First-principles data

Compound, Space group, System, Functional, Lattice parameter a [Å], c [Å], Density [g/cc], Mean NN distance [Å], Minimum distance from Co to its nearest neighbors [Å], Maximum first-shell bond length around cobalt [Å]
Ti4Co7Ge3Si3, No. 160, P = 2 GPa, r²SCAN, 10.59, 6.497, 7.161, 2.373, 2.275, 2.688